{"compound": "ZrTiCo4", "space_group": "F-43m", "system": "(210) surface", "method": "r2SCAN meta-GGA", "E_surf [J/m^2]": 2.52}
{"compound": "LaYCu4", "space_group": "C2/m", "system": "(001) surface", "method": "r2SCAN meta-GGA", "E_surf [J/m^2]": 1.00}
{"compound": "orthorhombic K2CuNbSe4(012)", "space_group": "Fddd", "method": "r2SCAN+rVV10", "E_surf [J/m^2]": 0.27}
{"compound": "cubic BaLa3Al4O12(100)", "space_group": "Im-3m", "method": "r2SCAN meta-GGA", "E_surf [J/m^2]": 1.38}
{"compound": "monoclinic Ti2TaO6(111)", "space_group": "C2/m", "method": "r2SCAN+U", "E_surf [J/m^2]": 1.09}
{"compound": "orthorhombic Rb2LiTaO4(111)", "space_group": "C2221", "method": "r2SCAN meta-GGA", "E_surf [J/m^2]": 0.23}
{"compound": "Ti4SiN3", "space_group": "P63/mmc", "system": "(10-10) surface", "method": "r2SCAN meta-GGA", "E_surf [J/m^2]": 1.65}
{"compound": "monoclinic Nb3Ge5As(20-1)", "space_group": "C2", "method": "r2SCAN+rVV10", "E_surf [J/m^2]": 1.47}
{"compound": "tetragonal indium(I) chloride (InCl)", "space_group": "I-42m", "system": "(001)-oriented surface", "method": "r2SCAN+rVV10", "E_surf [J/m^2]": 0.20}
{"compound": "orthorhombic LaYSe3(211)", "space_group": "Pnma", "method": "r2SCAN+rVV10", "E_surf [J/m^2]": 0.81}
{"compound": "Ti5Si5Se4S", "space_group": "P4/n", "system": "(001) surface", "method": "r2SCAN meta-GGA", "E_surf [J/m^2]": 0.13}
{"compound": "orthorhombic Ca5AlSiSb(211)", "space_group": "Ima2", "method": "r2SCAN meta-GGA", "E_surf [J/m^2]": 0.71}
{"compound": "tetragonal Fe2Rh3Pd(102)", "space_group": "P4/mmm", "method": "r2SCAN meta-GGA", "E_surf [J/m^2]": 2.25}
{"compound": "orthorhombic ZnGa2SnN4(230)", "space_group": "Pmn21", "method": "r2SCAN meta-GGA", "E_surf [J/m^2]": 1.70}
{"compound": "trigonal SrCa2N2(0001)", "space_group": "P-3m1", "method": "r2SCAN meta-GGA", "E_surf [J/m^2]": 0.47}
{"compound": "Eu3IrC4", "space_group": "C2/m", "system": "(001) surface", "method": "r2SCAN+rVV10", "E_surf [J/m^2]": 0.97}